Simulation summary

V2MgS5O (Cm) | PET-OMAD-S (machine-learned potential) (remark: doubtful: the cell and its end members may not have kept one structure) | energy of mixing from MgV2O6 and MgV2S6 in the C2/m structure: 30.41 meV/atom